Computed values

Q: What does r2SCAN+rVV10 give for the reaction AlCl3(g) → AlCl2* + Cl* (dissociative adsorption) at the two atoms of one dimer (bare Si and bare Si) on otherwise Cl-terminated Si(001)-(2×1) (in-plane supercell area of 2.36 nm²)?
A: The post-reaction bond distance R(Al-Si) of the newly formed bond is 2.46 Å and the post-reaction bond distance R(Cl-Si) of the newly formed bond is 2.06 Å.